According to PET-OMAD-S+D3(BJ) (machine-learned potential), NaLiNb2O6 (space group R3) (at 3 GPa) has a volume of 10.8 Å3/atom.

According to GGA-PBEsol, Sr2HfSnO6 (space group P4/mmm, tetragonal) (at 5 GPa) has a volume of 13.2 Å3/atom.

At the RPBE level, Ba2MnSnO6 (space group P-3m1) shows a maximum site-projected spin moment of 2.759 Bohr magnetons.

At the PET-MAD-S 1.6 (machine-learned potential) level, MgZnSe2 (space group P63mc) shows a lowest zone-center optical phonon frequency (negative if imaginary) of 37.92 cm^-1.

At the CHGNet 0.3.0 (machine-learned potential) level, Ni15Al4Ge (space group P4/mmm, tetragonal) (+2.25% shear strain between [110] and [001]) shows an energy difference ΔE with respect to the unstrained lattice of 1.071 meV per atom and a shearing stress (τ) of 1.404 GPa.

At the GGA-PBE level, Cr5B3 (space group I4/mcm) (-2.4% uniaxial strain along [001]) shows a DOS near EF (about ±0.4 eV) of 0.770 states/eV per atom, an energy difference ΔE with respect to the unstrained lattice of 7.409 meV per atom and an axial stress under uniaxial loading (tensile positive) of -11.03 GPa.

According to PET-OMAD-S (machine-learned potential), Ge4S2SeTe (space group Cm, monoclinic) (-1.5% uniaxial strain along [001]) has a volume of 22.0 Å3/atom.

According to TPSS, InGa5N6 (space group P3m1, trigonal) has a calculated VBM–CBM gap of 0.64 eV.